First-principles data

| formula | symmetry | method | result |
|---|---|---|---|
| Sr4Zr4O11 | P1 | r2SCAN | 4d-projected electron count per Zr site in the occupied bands 1.9; VBM-referenced center of mass of the occupied Zr 4d partial DOS -6.05 eV; 2p-projected electron count per O site in the occupied bands 5.1; VBM-referenced center of mass of the occupied O 2p partial DOS -5.26 eV |
| Y2PdGe6 | Amm2 | r2SCAN | 4p-projected electron count per Ge site in the occupied bands 2.7; normalized first moment of the occupied Ge 4p projected density of states about EF -3.37 eV |
| Ta2Sb2S7 | Imm2 | r²SCAN+rVV10 | 5d-projected electron count per Ta site in the occupied bands 3.8; 5s-projected electron count per Sb site in the occupied bands 1.8; VBM-referenced center of mass of the occupied Sb 5s partial DOS -9.29 eV; 5p-projected electron count per Sb site in the occupied bands 2.5; 3p-projected electron count per S site in the occupied bands 4.5; VBM-referenced center of mass of the occupied S 3p partial DOS -3.89 eV |
| ordered YTe0.5S0.5 | R3m | r²SCAN+rVV10 | 4d-projected electron count per Y site in the occupied bands 2.2; 5s-projected electron count per Te site in the occupied bands 1.6; normalized first moment of the occupied Te 5s projected density of states about EF -12.59 eV; 5p-projected electron count per Te site in the occupied bands 4.5; normalized first moment of the occupied Te 5p projected density of states about EF -4.16 eV; 3p-projected electron count per S site in the occupied bands 4.6 |